Simulation summary

Formula	Symmetry	Functional	Remark	Result
AuCN	P6mm	HSE06	-	theoretical least direct gap 2.52 eV
ordered CsTe$_{0.5}$S$_{1.5}$	Cc	HSEsol	-	theoretical least direct gap 3.36 eV; density 3.51 g/cm³
TbNbO4	C2/m	HSE06	4f levels left out	theoretical least direct gap 3.24 eV
CaHI	P4/nmm	HSE06	-	theoretical least direct gap 4.52 eV
LiCrF4	P3	r2SCAN	-	theoretical least direct gap 2.95 eV
Rb$_2$Tl$_8$S$_5$	I422	HSE06	-	theoretical least direct gap 0.73 eV
ordered Ba$_{0.5}$Sr$_{0.5}$I$_2$	P2$_1$/c	HSEsol	-	theoretical least direct gap 4.72 eV; density 4.72 g/cm³; energy above competing phases 16 meV/atom
Li$_3$SCl	R3m	HSE06	-	theoretical least direct gap 4.89 eV